DFT-r2SCAN run on Sc2Cd6SnC (R3m) finished: heat of formation = -0.23 eV/atom
DFT-r2SCAN run on ScPt (Cmcm) finished: heat of formation = -1.32 eV/atom; vs expt.: ScPt (phase not stated): formation enthalpy -209.6 kJ/mol (298 K, high temperature calorimetry)
DFT-r2SCAN run on NaLiAl (Imma) finished: heat of formation = 0.00 eV/atom
DFT-PBEsol run on BaAl4 (I4/mmm) finished: heat of formation = -0.25 eV/atom; vs expt.: formation enthalpy -28 kcal/mol (298 K)